{"formula": "A15 SnTa₃", "xc": "GGA-PBEsol", "a [Å]": 5.263, "theoretical density [g/cm³]": 15.07, "average nearest-neighbor distance [Å]": 2.709, "shortest Ta–X distance (X in the first shell) [Å]": 2.632, "longest center-to-vertex distance in the Ta coordination polyhedron [Å]": 3.223, "experiment": "a = 5.276 Å (A15)"}